Computed values

crystal; space group; system; theory; result
MgCdAl4O8; F-43m; -; PBE; electron effective mass 0.33 electron masses
PbWS3Se; P3m1; on the lattice of SnWS3Se; LDA; density of states within about 0.2 eV of the Fermi level 0.344 states/eV per atom